Calculated properties

Task: estimate the r2SCAN result for cubic Ga3Y12O5 [Ia-3d, cubic].
Answer: modulus of rigidity (G) 40 GPa and modulus of elasticity in tension 101 GPa